Simulation summary

compound	theory	dTS(Al-F), breaking bond [angstrom]	imaginary frequency of the transition state (magnitude, rigid slab) [cm⁻¹]	net atomic Bader charges summed over the adsorbate in the transition state [e]	ΔE_ZPE‡ for the forward reaction [eV]
the reaction AlF2I* → AlFI* + F* on Al-terminated D023-ZrAl3(110)	rev-vdW-DF2	3.14	70	-1.59	-0.02